{"formula": "amorphous ternary oxide containing gallium and zinc in a mole ratio of 2 to 1", "case": "Zn atom (bonded to 4 O; 3.57 Å from the defect) at interstitial H (charge +1; as a hydroxyl; nearest metals Ga at 2.4 Å, Zn at 2.4 Å, Ga at 2.6 Å, Ga at 3.1 Å and Ga at 3.3 Å)", "xc": "r2SCAN", "remark": "such values missed their lab check; a learned potential made the glass", "⁶⁷Zn quadrupole coupling C_Q (eQV_zz/h) [MHz]": -28.1, "quadrupolar asymmetry parameter ηQ": 0.26}
{"formula": "amorphous Ga-Zn oxide (Ga:Zn = 1:2)", "case": "Zn atom (bonded to 4 O at 1.90 to 2.02 Å), defect-free, quenched sample 5", "xc": "LAK on r2SCAN geometries", "remark": "such values missed their lab check; a learned potential made the glass", "⁶⁷Zn quadrupole coupling C_Q (eQV_zz/h) [MHz]": -17.8}